hydroxylated α-Al₂O₃(0001) slab bearing 15.3 bridge-bonded OH per nm², etch step *Al + *OH + HF(g) → *Al-F + H2O(g) (HF turning OH into H2O), 1.37 nm² cell by rev-vdW-DF2//r2SCAN+rVV10 (remark: not checked against measurements; a lower path may exist) -> activation energy from the adsorbed state 1.83 eV, transition-state energy relative to the separated reactants 0.94 eV, E_a,rev (from the adsorbed products) 2.11 eV
adsorbate-free Mo(110), etch step SF6(g) → 4 F (each on 3 Mo) + SF2 (on 2 Mo) (SF6 breaking its S-F bond), 1.12 nm² cell by RPBE//r2SCAN+rVV10 (remark: not checked against measurements) -> activation energy from the adsorbed state 0.20 eV, transition-state energy relative to the separated reactants 0.38 eV, reverse activation barrier, E_a,rev 8.07 eV, effective barrier, defined as the largest rise from any state to a later state 0.38 eV
I-covered W(110) (0.9 I atoms per nm² on the terrace), etch step *WI3 + *I → WI4(g) (the W is an adatom, and takes I from the terrace), 1.13 nm² cell by rev-vdW-DF2//r2SCAN+rVV10 (remark: not checked against measurements; a lower path may exist; no saddle was found; the initial surface has a lower form; the open-shell product is less sure) -> ΔE‡ 7.47 eV
otherwise H-passivated Si(001)-2×1 surface, reaction C2H2(g) → C2H2* (addition to dangling bonds; one C atom bonds to each site) at the two atoms of one dimer (bare Ge and bare Ge), 2.36 nm² cell by r2SCAN+rVV10 (remark: this method missed its lab check on barriers) -> activation energy from the adsorbed state 0.22 eV, transition-state energy relative to the separated reactants -0.30 eV, barrier for the reverse reaction 1.90 eV
otherwise H-passivated Ge(001)-2×1 surface, reaction SiH2* → Si* + H2(g) (elimination from an adsorbed fragment; the group's H leaves with one of its own H atoms) bridging neighbouring atoms of two dimers in one row (Ge and Ge), 2.56 nm² cell by ωB97M-V//r2SCAN+rVV10 with a CCSD(T) cluster correction (remark: not checked against measurements) -> forward reaction barrier, E_a,fwd 2.14 eV, activation energy of the reverse reaction starting from the adsorbed products 0.85 eV
bare C54 TiSi₂(001) surface, reaction Hf(OiPr)4 → C12H27HfO4* + H* (by C-H scission; Hf(OiPr)4 = tetraisopropoxohafnium), 1.57 nm² cell by rev-vdW-DF2//r2SCAN+rVV10 (remark: r2SCAN+rVV10 missed its lab check on barriers; includes a rearrangement of the surface; the slab has a lower form) -> activation barrier from the adsorbed state 1.06 eV
otherwise H-passivated Si(001)-2×1 surface, reaction Cl* + H* → HCl(g) (recombinative desorption; both atoms leave one Si atom) with both atoms from the first of two neighbouring top atoms that aren't dimerised (SiH-Cl and GeH-H), 2.36 nm² cell by RPBE//r2SCAN+rVV10 (remark: r2SCAN+rVV10 missed its lab check on barriers) -> forward reaction barrier, E_a,fwd 2.32 eV, activation energy of the reverse reaction starting from the adsorbed products 0.73 eV
a-SiN:H with 20 at.% H (Si₄₄N₆₂H₂₆ model), reaction Si-N + CH3OH → Si-OCH3 + H-N of one molecule with one Si-N bond, at one 1.76 Å bond picked as typical, with the attacked Si bonded to 4 N, and the leaving N to 3 Si at angles of 120° and 122° to the bond by rev-vdW-DF2 on r2SCAN+rVV10 geometries (remark: barely checked against measurements; the glass is a bond-switching model; other bonds change too; probably about 0.2 eV too low, to judge by coupled cluster on molecules; the highest of 2 saddles; the attacked bond doesn't fully break; a higher saddle may lie on the way) -> energy barrier relative to the most stable pre-reaction complex at the bond 2.64 eV
hydroxylated (101) surface of α-cristobalite SiO₂, 4.9 OH nm⁻², all single silanols, reaction O-ZrCl3* + NH3 → O-ZrCl2(NH2)* + HCl (co-reactant's ligand exchange; following O-H* + ZrCl4 → O-ZrCl3* + HCl; the grafted Zr is bonded to one O and one OH of the surface), 1.63 nm² cell by rev-vdW-DF2//r2SCAN+rVV10 (remark: r2SCAN+rVV10 missed its lab check on barriers) -> activation energy from the adsorbed state 1.75 eV, transition-state energy relative to the separated reactants 0.63 eV, activation energy of the reverse reaction starting from the adsorbed products 0.01 eV, ΔE‡_overall, largest rise from any state to a subsequent one, desorption step included 2.02 eV
β-Si3N4(0001) with 6.0 NH2 and 6.0 NH per nm², reaction N-SiH2I* + NH3 → N-SiH2(NH2)* + HI (co-reactant's ligand exchange; following N-H* + SiH2I2 → N-SiH2I* + HI; the grafted Si is bonded to one NH of the surface), 1.50 nm² cell by rev-vdW-DF2//r2SCAN+rVV10 (remark: r2SCAN+rVV10 missed its lab check on barriers) -> activation energy from the adsorbed state 0.41 eV, transition-state energy relative to the separated reactants 0.11 eV, activation energy of the reverse reaction starting from the adsorbed products 0.55 eV, ΔE‡_overall, largest rise from any state to a subsequent one, desorption step included 0.91 eV
bare wurtzite ZnO(10-10), ligand transfer O* + SO2Cl2 → O-SO2Cl* + Cl*, which hands Cl to a top Zn atom (originally bonded to 3 O), 1.34 nm² cell by rev-vdW-DF2//r2SCAN+rVV10 (remark: not checked against measurements) -> activation energy from the adsorbed state 0.37 eV, transition-state energy relative to the separated reactants -0.21 eV, reverse activation barrier, E_a,rev 2.42 eV, effective barrier, defined as the largest rise from any state to a later state 0.37 eV
clean TiN(100), reaction Mo(C6H6)2 → C12H11Mo* + H* (by C-H scission, on the surface's metal atoms) at a full inhibitor layer of bis(dimethylamino)dimethylsilane (bound by SiMe2(NMe2)2 → SiC4H12N* + C2H6N*; 1.1 per nm²), less one molecule per cell,, 1.78 nm² cell by rev-vdW-DF2//r2SCAN+rVV10 (remark: not checked against measurements; its electronic state is in doubt) -> activation barrier from the adsorbed state 1.63 eV